compound	space group	system	method	remark	result
H3PO4-promoted cleavage of the Si-O bond of Si(OH)3-OPO(OH)2 by water in aqueous solution (cluster model of phosphosilicate glass)	-	3 extra explicit H2O, [etchant] = 1 M, associative pathway	ωB97M-V/C-PCM//B3LYP-D4	this method missed its lab check; the change with temperature is unreliable	log10 of the Eyring rate constant per bond (s⁻¹) at 80 °C and 1 M etchant 4.0
amorphous SiOCN network in which 11% of the atoms are hydrogen (simulation cell Si40O40N18C10H14)	-	reaction Si-C + H2S → Si-SH + H-C of one molecule with one Si-C bond, 2.03 Å Si–C bond, the one site taken for a low TS, attacked Si neighbours 1 O, 1 N and 2 C, leaving C neighbours 4 Si, 99°, 115° and 116° to the bond	rev-vdW-DF2 on r2SCAN+rVV10 geometries	barely checked against measurements; the glass is a bond-switching model; probably about 0.2 eV too low, to judge by coupled cluster on molecules; the highest of 2 saddles	transition state energy ETS (referenced to the free gas and pristine glass) 1.37 eV; ETS − E(lowest state of the molecule beside the bond) 1.92 eV
the transition state of the gas-phase protolysis ReCl5 + CH3OH → Re(CH3O)Cl4 + HCl	-	triplet path	ωB97X-D3(BJ)	-	distance between the Re and Cl atoms of the bond being broken 2.54 angstrom; Mayer bond index of the breaking Re···Cl bond 0.51; distance between the H and O atoms of the bond being broken 1.39 angstrom; Mayer bond index of the breaking H···O bond 0.24; r_Re–O (forming bond) 1.95 angstrom; Re–O Mayer bond order (forming bond) 0.84
monoclinic hafnium oxide	-	F–Y complex (F_O–Y_Hf), charge -1, spin 1/2, on the O site with 3 Hf at a mean 2.08 Å, about C1 symmetry, nucleus: Hf with 7 O at 2.04 to 2.24 Å, 3.53 Å from the atom with the most spin	r2SCAN on HSE06 geometries	hardly checked against measurements for such a metal; the orbital term is left out, and may be large; the isotropic part lacks core polarization	Hf-177 isotropic HFCC 10.1 MHz; dipolar ¹⁷⁷Hf hyperfine coupling constant T (A∥ = a_iso + 2T) -0.34 MHz
non-crystalline In–Ga–Zn oxide with [In]:[Ga]:[Zn] = 3:1:1	-	In atom (bonded to 5 O; 2.68 Å from the defect) at interstitial H (charge -1; as a hydroxyl; nearest metals In at 2.4 Å, In at 2.7 Å, In at 2.7 Å, In at 3.0 Å and Ga at 3.2 Å)	HSE06 on r2SCAN geometries	such values missed their lab check, which had only other elements; a learned potential made the glass; the structure isn't a minimum in HSE06; it may ionize in a larger cell; metals trap two of the electrons, and in HSE06 such forms are almost never as stable as charge +1	C_Q(¹¹⁵In) 271 MHz
a-InZnO (In:Zn = 1:3)	-	Zn atom (bonded to 4 O; 3.12 Å from the defect) at an O vacancy holding one H (charge -1; as H on metal; the missing O was bonded to 1 In and 3 Zn; nearest metals Zn at 1.5 Å, Zn at 1.9 Å, In at 2.2 Å, Zn at 2.7 Å and Zn at 2.9 Å)	r²SCAN	not checked against measurements; a learned potential made the glass; it may ionize in a larger cell; metals trap two of the electrons, and in HSE06 such forms are almost never as stable as charge +1; without the cell's charged background, about 0.2 eV higher per unit of positive charge; with the core hole its sign may differ	initial-state Zn 1s core-level shift (CLS) from the mean Zn binding energy in the defect-free film -0.06 eV; defect-induced initial-state shift in the Zn 1s binding energy of the same atom -0.32 eV
gaseous ReI4	-	name: rhenium tetraiodide	G0W0@ωB97X-D3(BJ)//ωB97X-D3(BJ)	not checked against measurements	EB of occupied level 13 (numbered from the HOMO, degenerate levels grouped) 11.7 eV; EB of occupied level 14 (numbered from the HOMO, degenerate levels grouped) 11.8 eV; EB of occupied level 15 (numbered from the HOMO, degenerate levels grouped) 12.1 eV; EB of occupied level 16 (numbered from the HOMO, degenerate levels grouped) 12.2 eV; EB of occupied level 17 (numbered from the HOMO, degenerate levels grouped) 12.4 eV; EB of occupied level 18 (numbered from the HOMO, degenerate levels grouped) 12.7 eV
α-cristobalite SiO2(101) with 4.9 single silanols per nm²	-	reaction O-SiMe2(OMe)* + H2O → O-SiMe2(OH)* + MeOH (co-reactant's ligand exchange; following O-H* + SiMe2(OMe)2 → O-SiMe2(OMe)* + MeOH; the grafted Si is bonded to one O of the surface), 1.63 nm² cell	transition-state theory on HSE06-D3(BJ)//r2SCAN+rVV10 with a ωB97M-V cluster correction	r2SCAN+rVV10 missed its lab check on barriers; a higher saddle may lie on the way	log10 of the pseudo-first-order rate constant (s⁻¹) for reaction of a free site with the gas at 1 Torr and 100 °C -8.2; log10 of the pseudo-first-order rate constant (s⁻¹) for reaction of a free site with the gas at 1 Torr and 200 °C -6.3; log10 of the pseudo-first-order rate constant (s⁻¹) for reaction of a free site with the gas at 1 Torr and 300 °C -5.0; log10 of the pseudo-first-order rate constant (s⁻¹) for reaction of a free site with the gas at 1 Torr and 400 °C -4.1; log10 of the first-order rate constant in s⁻¹ for barrier crossing from the adsorbed state at 100 °C -7.0; log10 of the first-order rate constant in s⁻¹ for barrier crossing from the adsorbed state at 200 °C -3.1
wurtzite ZnO co-doped with Li (8.33% of cation sites) and Al (8.33% of cation sites)	-	0 GPa, one Zn40Li4Al4O48 quasirandom supercell, spatially uniform +P to −P switching through P6_3/mmc	HSE06 on r2SCAN+rVV10 geometries	not checked against measurements	ferroelectric switching barrier 86.9 meV per formula unit
individual Mg atom on the (111) surface of Al	-	-	r2SCAN+rVV10	-	d_min(adatom–Al) at the saddle point of the lowest-energy hopping path 2.78 angstrom; saddle-point height over the outermost atom of the clean surface, lowest-energy hopping path 2.26 angstrom; magnitude of the Hirshfeld atomic spin population N↑ − N↓ of the adatom at the easiest hop's saddle point 0.00 Bohr magnetons
fluorite calcium fluoride	-	Pb on the Ca site (Pb_Ca)	r²SCAN	the spin is unsure	Pb local moment for q = -3 (PAW sphere) 0.28 Bohr magnetons
slab of GaN(0001) passivated with NH2 on ¾ of its uppermost Ga atoms and NH3 on the remaining ¼, after one-for-one replacement of NH2 by Cl to a coverage of 5.7 Cl/nm²	-	cell area 1.05 nm²	r2SCAN+rVV10	the polar slab has an unscreened field	mean Bader charge before modification of surface Ga bonded to 1 Cl of the added atoms 1.68 e; mean QTAIM (Bader) atomic charge of surface Ga in the modified surface, 1 added Cl attached 1.66 e; average backbond length to N before the modification for surface Ga bound to 1 of the added Cl (intact backbonds only) 1.937 angstrom; mean d(Ga–N) of intact back bonds, post-modification, surface Ga with 1 added Cl 1.936 angstrom
the aqueous equilibrium [Ir(H2O)6]³⁺ + C6H5N3 ⇌ [Ir(C6H5N3)(H2O)5]³⁺ + H2O	-	ligand, in any protonation state: benzotriazole	r2SCAN-D4/SMD//B3LYP-D4 with 12 explicit outer waters	the same calculation in ωB97M-V/SMD missed its lab check; the method's mean absolute error on like measurements is 2.9 log units	log10 of the complex formation constant at 25 °C 10.4
a-Si3N4 with coverages of 4.3 nm⁻² for F and 4.3 nm⁻² for NH	-	etch step (*N)2(*NH)SiF + HF(g) + HF(g) → (*N)(*NH)SiF2 + *NH + HF(g) (HF breaking the Si-N back bond (to *N), with a second HF as the proton's relay), reacting Si: initial d(Si-F) = 1.59 Å, d(Si-N) = 1.69, 1.80, 1.84 Å, 1.80 Å bond broken, 1.16 nm² supercell	RPBE//r2SCAN+rVV10	not checked against measurements; a better way to the gas may need less; a ligand bridges two atoms, which the equation doesn't show; its edge-sharing tetrahedra may be unusually reactive; one patch of a glass that a learned potential made; one site of one small amorphous model; the surface is metastable, as it has a lower form	energy required to desorb the volatile reaction product 0.24 eV
reaction MoCp2Cl2* + SiH3* → MoCp2Cl* + SiH3Cl* on Mo(110)	-	-	harmonic transition-state theory on RPBE//rev-vdW-DF2	an adsorbate's ring lies on the surface, and has nearly left its metal; the barrier may be far too high, as the path may not begin at the reactant's lowest pose; only an estimate, as no saddle converged	lg(k_rev/s⁻¹) at 300 °C, site-normalised, unit coverages -18.8
HZO (HfZrO4)	Pc, No. 7	Y–vacancy complex (Y_Zr–V_O), ordered alloy, ground-state structure in each charge state	HSE	the supercell may bias an open shell's anisotropy; not checked against measurements	dE_f/dε for biaxial strain in the (001) plane, tension positive, q = 0 -43 meV/%; slope of defect formation energy vs. axial tensile strain, uniaxial stress in the [100] direction, q = 0 -9 meV/%
clean Cu(100) surface	-	C atom (bonded to 3 H and C; one of 2 alike) of intact adsorbed acetylacetone (enol), at a coverage of 0.99/nm²	r2SCAN on r2SCAN+rVV10 geometries	-	initial-state Bader charge of C (no core hole) 0.01 e; q_Bader(C) with the core hole (hole charge included) -1.13 e; number of electrons gained by the adsorbate on core-hole formation from Bader analysis, which overestimates the charge transfer 0.65; range of initial-state C 1s core-level shifts among like atoms (max − min) 0.06 eV
zincblende boron arsenide	-	interstitial P atom (P_i), charge state +1, free-carrier scattering neglected, defect concentration 1 × 10²⁰ cm⁻³	PBEsol (partly with r2SCAN force constants) + T-matrix and Boltzmann transport	the same calculation in r2SCAN missed its lab check on dopants that give free carriers; from a small supercell, whose images affect the defect strongly	lattice thermal conductivity κL at 300 K for a boundary mean free path of 20 nm 16.0 W m-1 K-1; lattice thermal conductivity κL at 300 K for a boundary mean free path of 100 nm 35.2 W m-1 K-1; lattice thermal conductivity κL at 300 K for a boundary mean free path of 1000 nm 53.5 W m-1 K-1
tetragonal rutile tin dioxide	-	Al–Ga complex (Al_Sn–Ga_Sn), charge -1, spin 1/2, about Cs symmetry, nucleus: Sn with 6 O at 2.06 to 2.10 Å, 3.69 Å from the atom with the most spin	HSE	-	net spin within the atom's Voronoi cell 0.000 electrons
reaction SeCl(NiPr2)⁺(g) → Se(NiPr2)⁺(g) + Cl(g)	-	-	ωB97M-V//ωB97X-D3(BJ)	not checked against measurements; the ion is at best metastable	dissociation energy (T = 0 K) 2.03 eV
non-crystalline In–Ga–Zn oxide with [In]:[Ga]:[Zn] = 3:1:2	-	O atom (bonded to 2 In and 2 Zn; 3.37 Å from the defect) at interstitial H (charge -1; as a hydroxyl; nearest metals In at 2.5 Å, In at 2.6 Å, Zn at 2.6 Å, Zn at 2.7 Å and Zn at 2.7 Å)	HSE06 on r2SCAN geometries	such values missed their lab check; a learned potential made the glass; metals trap two of the electrons, and in HSE06 such forms are almost never as stable as charge +1; includes a lasting rearrangement of the glass	¹⁷O QCC (C_Q) -2.04 MHz
a-GaZnO (Ga:Zn = 5:1)	-	Ga atom (bonded to 4 O and 1 H; to 4 O without the defect; 1.71 Å from the defect) at interstitial H (charge -1; as H on metal; nearest metals Ga at 1.6 Å, Ga at 1.7 Å, Ga at 2.8 Å, Ga at 3.0 Å and Ga at 3.1 Å)	r²SCAN	such values missed their lab check; a learned potential made the glass; usually not the lowest form at this charge	⁷¹Ga quadrupole coupling C_Q (eQV_zz/h) 17.6 MHz; η (EFG) 0.75
polar orthorhombic (Pca21) ZrO2 with Y on 3.12% of the cation sites and V on 3.12% of the cation sites	-	stress-free, one quasi-random Zr30YVO64 cell, uniform polarization reversal through the tetragonal structure	GGA-PBEsol	the same calculation in r2SCAN+rVV10 missed its lab check; real films switch at far lower fields	homogeneous-switching coercive field from the path's steepest slope, forward 8.4 MV/cm; homogeneous-switching coercive field from the path's steepest slope, backward 8.2 MV/cm
amorphous In-Ga-Zn oxide (In:Ga:Zn = 1:1:4)	-	O atom (bonded to 1 In, 1 Ga and 1 Zn; 3.84 Å from the defect) at interstitial H (charge -1; as H on metal; nearest metals Zn at 1.6 Å, Zn at 1.8 Å, Zn at 2.7 Å, Zn at 3.0 Å and Ga at 3.1 Å)	r²SCAN	such values missed their lab check; a learned potential made the glass; usually not the lowest form at this charge	¹⁷O QCC (C_Q) 4.10 MHz; η (EFG) 0.48